Calculated properties

r2SCAN predicts that the (100) facet of Ba2SbSnP in P21/m, No. 11 (14.7 Å film) has an electron affinity (EA) of 2.51 eV.
HSE06+D3 predicts that a sheet of HfZr3S8 in R-3m (3 layers) has an electron affinity (EA) of 5.22 eV.
HSE06 gives the (110) facet of AgUCsSe3 in Cmcm, No. 63 (4.0 Å film) an electron affinity (EA) of 2.96 eV.
r2SCAN predicts that a thin (11-20)-oriented layer of ordered Cs0.8K0.2H (about 9 Å thick (on the ordered crystal's own axes), with Li for the outermost Cs) has an electron affinity (EA) of 0.59 eV.